At the a mean-field microkinetic model on r2SCAN+rVV10//rev-vdW-DF2 (worse than guessing on published processes) level, AB-type thermal ALD of Mo on the Mo(110) substrate (A = Mo(N(CH3)2)4, B = CH3CH(CH3)OH) (doses: 10 Pa for 2 s then 100 Pa for 10 s, with 5 s purges) (remark: this model missed its lab check; the model has no sink for the precursor's carbon, so any that stays limits growth; saturation is unsure, as dense layers rebuild the surface; no growth of Mo, with solid C favoured; that may be false, as this functional puts deposition too far uphill) shows a net Mo GPC at 100 °C of 0.00 atoms/nm², a net Mo GPC at 200 °C of 0.00 atoms/nm², a net Mo GPC at 300 °C of 0.00 atoms/nm² and a net Mo GPC at 400 °C of 0.00 atoms/nm².